{"compound": "Cd6Se5Te", "space_group": "P-3m1", "method": "HSE03", "calculated band gap [eV]": 0.00}
{"compound": "Ag2AuSb4", "space_group": "C2/m", "method": "PBEsol", "electronic DOS in a window of about ±0.2 eV centered on the Fermi energy [states/eV per atom]": 0.488, "G_Hill [GPa]": 7.17, "isotropic Young's modulus in the Voigt–Reuss–Hill (VRH) scheme [GPa]": 20.90, "Poisson's ratio (Hill)": 0.457, "polycrystalline P-wave velocity [km/s]": 3.204, "isotropic aggregate VS [km/s]": 0.901}
{"compound": "Li3NpO4", "space_group": "Fmmm", "method": "SevenNet-l3i5 (machine-learned potential)", "bulk modulus B0 [GPa]": 87}
{"compound": "MgTi3C", "space_group": "Pm-3m", "method": "PET-MAD-S 1.6 (machine-learned potential)", "average volume per atom [Å^3/atom]": 15.3}
{"compound": "tetragonal CsAuBr3 perovskite", "system": "ε_biax = -0.8% in the (001) plane", "method": "MACE-MPA-0+D3(BJ) (machine-learned potential)", "average volume per atom [Å^3/atom]": 34.2}
{"compound": "Mg3LiAg2", "space_group": "P4/mmm", "method": "r²SCAN", "electronic DOS in a window of about ±0.2 eV centered on the Fermi energy [states/eV per atom]": 0.302}
{"compound": "SnPtSSe3", "space_group": "Cm", "method": "LAK", "directional harmonic mean hole mass ⟨1/mh*⟩⁻¹ [m₀]": 0.500, "median optical transition energy E_med [eV]": 3.950}
{"compound": "GaAlSb2", "space_group": "Cm", "method": "LAK", "electron band mass [m₀]": 0.13}
{"compound": "CdBiSeS", "space_group": "R3m", "method": "r²SCAN", "remark": "doubtful", "mean Fermi velocity ⟨vF⟩ [10⁵ m/s]": 6.061}
{"compound": "BaMoS4", "space_group": "I41/a", "system": "+2.4% biaxial strain in (001), no Poisson relaxation", "method": "AM05", "calculated band gap [eV]": 1.14}
{"compound": "α-WO3", "space_group": "P4/ncc", "system": "uniaxial strain ∥ [001]: -1.5%", "method": "HSE06", "remark": "doubtful: the cell's symmetry or starting geometry may have kept it from a lower structure", "strong-absorption onset (α = 10 μm⁻¹) [eV]": 2.943, "589 nm reflectivity [%]": 22.02, "index of refraction at 589 nm": 2.768, "extinction coefficient k at 589 nm": 0.007, "index of refraction at 193 nm": 1.805, "extinction coefficient k at 193 nm": 2.075, "measured": "unstrained WO3 (P21/c): refractive index 2.5 (single crystal, 298 K, mean of principal indices, modified Chaulnes method)"}
{"compound": "Sn2GeCdSe4", "space_group": "Pm", "system": "on the lattice of Sn2GeZnSe4", "method": "r2SCAN0", "calculated band gap [eV]": 0.62}
{"compound": "MgLa2FeS6", "space_group": "R-3", "method": "PBEsol", "net magnetic moment μ [Bohr magnetons per atom]": 0.18}
{"compound": "LaRuMnSi2", "space_group": "I-4m2", "method": "LDA", "remark": "doubtful; without LO-TO splitting", "top zone-centre optical mode [cm^-1]": 403}
{"compound": "TiVN2", "space_group": "R-3m", "system": "uniaxial strain ∥ [11-20]: -2.4%", "method": "r²SCAN", "average volume per atom [Å^3/atom]": 9.0}
{"compound": "Sr4CaZn", "space_group": "P4/mmm", "system": "ε_biax = -2.4% in the (001) plane", "method": "WC", "electronic DOS in a window of about ±0.2 eV centered on the Fermi energy [states/eV per atom]": 1.141}
{"compound": "CdHg3STe3", "space_group": "Pmm2", "system": "on the lattice of ZnHg3STe3", "method": "HSE12s", "calculated band gap [eV]": 0.40}
{"compound": "Cd4S3Se", "space_group": "Pm", "method": "PBEsol", "directional harmonic mean hole mass ⟨1/mh*⟩⁻¹ [m₀]": 0.272}
{"compound": "Mo2SnGe", "space_group": "R3m", "method": "optB88-vdW", "remark": "doubtful: it includes the strain energy of another functional's geometry", "E_f [eV atom⁻¹]": 0.31}
{"compound": "scheelite-type SmAsO4", "method": "PBEsol", "net magnetic moment μ [Bohr magnetons per atom]": 0.83}
{"compound": "Cs2PtSb2", "space_group": "Cmcm", "method": "r²SCAN", "E_f [eV atom⁻¹]": -0.63}
{"compound": "Zn2CrS4", "space_group": "P1", "method": "BEEF-vdW", "remark": "not the ground state; doubtful: it includes the strain energy of another functional's geometry", "ΔE vs. I-42m order [meV per atom]": 72.62}
{"compound": "Sc2In2GaN5", "space_group": "R-3m", "method": "PBEsol0", "calculated band gap [eV]": 3.60}
{"compound": "Sc3Ni2Ag", "space_group": "P4/mmm", "system": "lattice fixed to that of Sc3Pd2Ag", "method": "HSE06", "calculated band gap [eV]": 0.00}
{"compound": "ZrHfSe2Te2", "space_group": "P2/m", "method": "r2SCAN+rVV10", "E_f [eV atom⁻¹]": -1.27}
{"compound": "Ca3Ga2O6", "space_group": "I4/mmm", "method": "MACE-MPA-0 (machine-learned potential)", "softest optical mode frequency at q = 0 (negative if unstable) [cm^-1]": 70.21}
{"compound": "InSbTe2", "space_group": "R3m", "method": "optB88-vdW", "remark": "doubtful: it includes the strain energy of another functional's geometry", "E_f [eV atom⁻¹]": -0.16}
{"compound": "Cu2Al3", "space_group": "P-3m1", "system": "uniaxial strain ∥ [1-100]: +2.4%", "method": "PBEsol", "electronic DOS in a window of about ±0.2 eV centered on the Fermi energy [states/eV per atom]": 0.275, "E_strained − E_unstrained [meV per atom]": 2.549, "uniaxial normal stress (compression negative) [GPa]": 2.349}
{"compound": "Mn5B2Si", "space_group": "I4/mcm", "method": "SevenNet-0 (machine-learned potential)", "E_f [eV atom⁻¹]": -0.41}
{"compound": "CrIr2", "space_group": "I4/mmm", "method": "PBEsol+DMFT", "largest long-lived d-shell local moment in the paramagnetic state [Bohr magnetons]": 0.388, "largest instantaneous d-shell magnetic moment [Bohr magnetons]": 2.034, "quasiparticle mass renormalization": 1.217}
{"compound": "Ba3ZnAs2O", "space_group": "P4/mmm", "method": "PBEsol", "remark": "doubtful: the gap is so narrow that the bands may be inverted", "electron band mass [m₀]": 0.41}
{"compound": "ZrAgSi", "space_group": "I4/mmm", "method": "r²SCAN", "E_f [eV atom⁻¹]": -0.52}